Simulation summary

Formula & Space group & System & Method & Barrier to splitting gaseous NH3 by a learned potential, which relaxed the structures [eV] & Barrier to splitting adsorbed NH3 by a learned potential, which relaxed the structures [eV] \\
\hline
CsCl-type MgAu & - & (110) surface plane & PET-MAD (on structures that it relaxed, not DFT) & 0.39 & 1.32 \\
Co1 Ge1 Th1 & Pnma & (010) surface plane & PET-MAD (on structures that it relaxed, not DFT) & 0.00 & 0.92 \\